According to DFT (PBE), tetragonal Fe$_2$Pt$_3$Pd$_3$ (space group P4mm) has a near-Fermi-level density of states (DOS, window half-width ≈ 0.2 eV) of 1.029 states/eV per atom, a spin polarization near the Fermi level of -40.18 % and a largest atomic spin magnetic moment of 3.277 Bohr magnetons.